Crystal; Case; Method; Remark; (+1/0) charge transition level above the VBM of monoclinic HfO2 [eV]; (0/-1) charge transition level above the VBM of monoclinic HfO2 [eV]
O vacancy–Al complex (2 Al in place of 2 neighbouring Hf) near the interface between monoclinic HfO2(001) and amorphous SiO2; 0.2 Å into the monoclinic HfO2 from interface 1; HISS; "one site in one model; a nearby site is lower; a lower state of another sort isn't counted; the same calculation in HSE06 missed its lab check"; 1.69; 4.74